Simulation summary

[PET-OMAD-S (machine-learned potential)] Hf₂HgC (No. 63): shear modulus (Hill average) = 73.11 GPa, Young's modulus (Hill average) = 185.5 GPa, Poisson's ratio (Hill average) = 0.269, longitudinal speed of sound in a polycrystal = 4.020 km/s, transverse speed of sound in a polycrystal = 2.261 km/s, elastic Debye temperature = 294.0 K
[BEEF-vdW] Hf₂PtSe₃Te₃ (No. 8), +0.8% uniaxial strain along [100]: theoretical band gap = 0.33 eV
[EAM (force field)] Ni₂AgCu₅ (No. 12), -2% biaxial strain in the (010) plane: energy relative to the unstrained cell = 5.032 meV/atom, mean in-plane stress, positive in tension = -3.108 GPa
[SevenNet-l3i5 (machine-learned potential)] PuAl₂ (No. 191) (remark: not the ground state; without LO-TO splitting): highest zone-center phonon = 486 cm⁻¹
[r2SCAN] In₂CoSn (No. 216): density = 8.283 g/cm³, mean distance to the nearest neighbour = 2.982 Å, lattice constant a = 6.887 Å, mean distance from the In site to its 8 nearest neighbours = 2.982 Å
[PBEsol] Ba₇Y₃C₂ (No. 65): volume = 38.3 Å³ per atom
[r²SCAN+rVV10] Cd2Y4Au4ZnAgIn6 (Imm2) (remark: doubtful: it includes the strain energy of another functional's geometry): formation energy = -0.55 eV per atom
[vdW-DF-C09] Bi₂Sb₂Se₃ (No. 166): volume = 29.4 Å³ per atom